Simulation summary

## alpha-quartz silicon(IV) oxide, (0001) plane strained biaxially by +0.5%
LAK results
energy relative to the unstrained cell: -0.049 meV/atom
mean in-plane stress, positive in tension: 0.499 GPa

## LiNd2AgBi4 [P-4m2]
GGA-PBE results
density: 9.189 g/cm³
mean distance to the nearest neighbour: 3.121 Å
lattice constant a: 4.601 Å
lattice constant c: 10.58 Å
mean distance from the Bi site to its 8 nearest neighbours: 3.261 Å

## ordered Ga₀.₅Al₀.₅P [P-4m2, No. 115]
r²SCAN+rVV10 results
elastic constant C33: 140.5 GPa
elastic constant C44: 69.14 GPa
Poisson's ratio (Hill average): 0.252
Vickers hardness (empirical estimate): 8.160 GPa
longitudinal speed of sound in a polycrystal: 7.086 km/s
transverse speed of sound in a polycrystal: 4.080 km/s

## MgMn₄S₆ [R-3, No. 148], biaxially strained by -3.6% in the (0001) plane, cell otherwise fixed
WC results
density of states within about 0.4 eV of the Fermi level: 0.622 states/eV per atom
largest spin moment on one atom: 2.591 μB

## magnesium hafnate (MgHfO₃) [R3m, No. 160]
r2SCAN meta-GGA results
lowest optical phonon at the zone centre (negative if imaginary): -71.25 cm⁻¹

## Hf₂NbN₃ [Cmmm, No. 65]
r2SCAN meta-GGA results
calculated band gap: 0.0 eV

## Ru₃IrO₈ [Cmmm, No. 65], (010) plane strained biaxially by +1%
WC results
density of states within about 0.4 eV of the Fermi level: 0.559 states/eV per atom

## MnFeBr6 [R3], +3.6% biaxial strain in the (0001) plane
rev-vdW-DF2 results
lattice constant a: 6.607 Å
lattice constant c: 17.69 Å
density: 4.396 g/cm³
mean distance to the nearest neighbour: 2.520 Å
shortest distance from Br to its first shell of neighbours: 2.512 Å
longest distance from Br to its first shell of neighbours: 2.581 Å

## GeBrI [P3m1, No. 156]
PBE0@PBE results
calculated band gap: 3.5 eV

## copper monoxide (CuO), two-dimensional crystal
GGA-PBEsol results
lattice constant a: 3.829 Å
mean distance to the nearest neighbour: 1.932 Å
height between the outermost atoms: 0.512 Å
shortest distance from Cu to its first shell of neighbours: 1.932 Å
longest distance from Cu to its first shell of neighbours: 1.932 Å

## ordered SnS₁.₅Se₀.₅ [Imm2, No. 44], uniaxial [100] strain of +2.4%, laterally clamped
r2SCAN meta-GGA results
energy relative to the unstrained cell: 3.566 meV/atom
uniaxial stress, positive in tension: 1.970 GPa

## ordered Ge₁.₅Si₁.₅N₄ [Pm, No. 6]
PET-MAD-S 1.6 (machine-learned potential) results
volume: 11 Å³ per atom

## BaGd [Pm-3m, No. 221], (001) plane strained biaxially by +1%
SevenNet-0 (machine-learned potential) results
energy relative to the unstrained cell: -1.214 meV/atom
mean in-plane stress, positive in tension: -0.355 GPa

## Nb₃CN₂ [P-3m1, No. 164]
PET-MAD-S 1.6 (machine-learned potential) results
lowest optical phonon at the zone centre (negative if imaginary): 98.25 cm⁻¹

## baddeleyite-type titanium(IV) oxide, biaxially strained by +3% in the (100) plane, cell otherwise fixed
GGA-PBEsol results
remark: doubtful
longest distance from Ti to its first shell of neighbours: 2.442 Å

## Y2O3 [Pbcn]
GGA-PBEsol results
density: 5.421 g/cm³
mean distance to the nearest neighbour: 2.223 Å
lattice constant a: 8.274 Å
lattice constant b: 5.730 Å
lattice constant c: 5.837 Å
mean distance from the Y site to its 6 nearest neighbours: 2.282 Å
expt.: Y2O3 (cubic, Ia-3): density 5.03 g/cm³ (theoretical density)